## R-niobium pentoxide (C2/m, #12), niobium self-interstitial (Nb<sub>i</sub>)
r2SCAN with HSE06 band edges results
remark: further charges may be stable
unpaired-spin count for q = +5: 0.00
unpaired-spin count for q = +4: 1
unpaired-spin count for q = +3: 0.00
unpaired-spin count for q = +1: 0.00

## CuAlSeS (Cc, #9), (010)-oriented surface, outermost layer AlSeS, subsurface Cu, from the bulk band edges
HSE06 results
ionization potential (IP): 6.09 eV

## Mg<sub>2</sub>CdZn<sub>2</sub>Te<sub>5</sub> (I-4m2, #119), substitutional aluminum impurity at the magnesium site (Al<sub>Mg</sub>), Δμ at the growth limit of lowest defect ΔH<sub>f</sub>
r2SCAN+rVV10 with HSE06 band edges results
remark: further charges may be stable
defect formation energy at the valence band maximum (q = +1): -1.05 eV
defect formation energy at the valence band maximum (q = -1): 3.42 eV

## V<sub>2</sub>P<sub>4</sub>S<sub>13</sub> (P-1, #2), (10-1)-oriented surface, outermost layer 7 S, subsurface 2 S
r2SCAN+rVV10 results
m<sub>loc</sub> of the uppermost V sites: 1.71 μB

## Cd1 Cu2 Ge1 S3 Se1 (Cm), neutral vacant Se site, Se-rich
r²SCAN results
formation energy before geometry optimization: 2.94 eV
net magnetic moment change Δμ: 0.0 μB

## Cu2MgGeTe4 (I-42m), Cu on Mg's site, in the growth that favours it most
r2SCAN+rVV10 with HSE06 band edges results
defect formation energy at the valence band maximum (q = 0): 0.38 eV
defect formation energy at the valence band maximum (q = -1): 0.42 eV

## ScGeSbO<sub>6</sub> (P4<sub>2</sub>nm, #102), antimony vacancy (V<sub>Sb</sub>)
r2SCAN with HSE06 band edges results
unpaired-spin count for q = -4: 1
unpaired-spin count for q = -5: 0.00

## AgZnPO<sub>4</sub> (silver zinc phosphate) (P2<sub>1</sub>, #4), substitutional lithium impurity at the zinc site (Li<sub>Zn</sub>), 2a site at (0.48, 0.69, 0.17)
r2SCAN with HSE06 band edges results
remark: further charges may be stable
unpaired-spin count for q = 0: 1
unpaired-spin count for q = -1: 0.00

## ordered ZnTe<sub>0.75</sub>Se<sub>0.25</sub> (P-43m, #215), substitutional nitrogen impurity at the tellurium site (N<sub>Te</sub>), Δμ at the growth limit of lowest defect ΔH<sub>f</sub>
r2SCAN+rVV10 with HSE06 band edges results
defect formation energy at the valence band maximum (q = 0): 2.51 eV
defect formation energy at the valence band maximum (q = -1): 2.59 eV

## Mg<sub>4</sub>Sb<sub>2</sub>O<sub>9</sub> (P-3c1, #165), oxygen vacancy (V<sub>O</sub>), Wyckoff position 6f (0.29, 0, 0.25), growth conditions most favorable for the defect
r2SCAN with HSE06 band edges results
ΔH<sub>f</sub> (E<sub>F</sub> = E<sub>VBM</sub> + E<sub>g</sub>/2): 1.98 eV

## ZrMoN<sub>2</sub> (Pnma, #62), (101)-oriented surface, outermost layer Zr, subsurface N
r²SCAN results
average surface stress (f<sub>xx</sub> + f<sub>yy</sub>)/2 (positive in tension): 2.0 N/m

## spinel zinc thioaluminate, substitutional lithium impurity at the zinc site (Li<sub>Zn</sub>)
DD-RSH-CAM results
transition level ε(1+/1-) measured from the VBM: 0.79 eV
transition level ε(1+/1-) measured down from the CBM: 3.07 eV

## SrY<sub>2</sub>S<sub>4</sub> (Pnma, #62)
r²SCAN results
closest Y–S contact distance: 2.68 Å
closest Sr–S contact distance: 3.09 Å

## CuMg4O5 (C2/m), (60-1) surface, ending in CuMg4O5 over CuMg4O5
r²SCAN results
m<sub>loc</sub> of the uppermost Cu sites: 0.59 μB

## Na<sub>2</sub>HgO<sub>2</sub> (I4/mmm, #139), substitutional fluorine impurity at the oxygen site (F<sub>O</sub>)
r2SCAN with HSE06 band edges results
unpaired-spin count for q = +1: 0.00
unpaired-spin count for q = 0: 1
unpaired-spin count for q = -1: 0.00

## hexagonal samarium trihydride (P-3c1, #165), (0001)-oriented surface, outermost layer 3 H, subsurface H, from the bulk band edges
HSE06 results
remark: 4f levels left out
ionization potential (IP): 4.76 eV